First-principles data

[RPBE//rev-vdW-DF2] Mo(111) surface reaction step MoO2Cl2(s) + SiH3(s) → MoO2Cl(s) + SiH3Cl(s), with (s) denoting an adsorbed surface species (remark: this method puts whole depositions too far uphill): energy change of the surface reaction, each species adsorbed on its own = 1.18 eV
[RPBE//rev-vdW-DF2] CH3CNHCH(a) → CH3CNHC(a) + H(a) on the Ru(0001) facet (remark: not checked against measurements): energy change of the surface reaction, each species adsorbed on its own = -0.04 eV